DFT results

| compound | space group | case | theory | remark | total spin moment ms of the cell [μB] | maximum site-projected spin moment [μB] |
|---|---|---|---|---|---|---|
| PtSe2 | - | In at the Pt position in a sheet, 8.33% In doping | GGA-PBEsol | doubtful | 0.499 | 0.036 |
| ordered W0.5Mo0.5O3 | P4cc | Ta at the W position, 1/4 substitution | RPBE | doubtful: the moment doesn't fit the electron count, so bands are partly filled on this k-mesh | 0.525 | 0.068 |
| Ge3BrI5 | P3m1 | In at the Ge position (site 2 of 3), 16.7% In doping | rVV10 | doubtful | 0.278 | 0.076 |
| MgZn2O3 | P3m1 | Cu at the Mg position (site 2 of 2), 1/6 substitution | PBE+U | - | 1 | 0.723 |
| Sb3GaSe4Te2 | - | neutral Sb-on-Te antisite (site 2 of 2) in a sheet, 20-atom cell | PBE+D3(BJ) | doubtful: the moment doesn't fit the electron count, so bands are partly filled on this k-mesh | 0.554 | 0.085 |
| ZnAl2Se4 | I-4 | neutral Al vacancy (site 1 of 2), 35-atom cell | GGA-PBEsol | - | 3 | 0.535 |
| ordered Sc0.5Al0.5N | P4/mmm | neutral Sc-site vacancy, supercell size: 64 atoms | GGA-PBEsol | doubtful: the moment doesn't fit the electron count, so bands are partly filled on this k-mesh | 0.618 | 0.200 |
| ordered Cd0.75Zn0.25Te | P-43m | Ga at the Zn position, 1/4 substitution | HSE | - | 0.999 | 0.122 |